Gd5Fe2B6 (R-3m): theory against experiment

Lattice constant c. Measurements give 23.44 Å (298 K). Calculations give 23.57 Å with PBE+U.

Lattice constant a. In the lab it is 5.424 Å (298 K). Calculations give 5.443 Å with PBE+U.